Computed values

formula, space group, functional, result
N5 Zr6, "C2/m, #12", DFT-PBEsol, magnetic moment per atom 0.0 μ_B/atom
Pb3 S4 Sr1, "P4/mmm, #123", r2SCAN+rVV10, static dielectric constant for point-charge screening 128.7